{"formula": "clean Ru(0001)", "case": "surface Ru atom (bonded to 9 Ru, and to 2 C and Mo of the adsorbate; 0.2 Å above the adsorbate-free surface's top heavy atom; one of 2 alike) beside reacted Mo(C6H6)2 (split into C12H10Mo (on Ru) and 2 × H (on Ru)), coverage 0.99 per nm²", "xc": "r2SCAN+rVV10", "remark": "other products may be lower", "shortest Ru–Ru bond length [Å]": 2.69, "length of the longest ruthenium–ruthenium bond [Å]": 2.81, "shortest Ru–C_ads bond distance [Å]": 2.17, "longest Ru–C bond length to the adsorbate [Å]": 2.25, "surface–adsorbate Ru–Mo bond length [Å]": 3.02}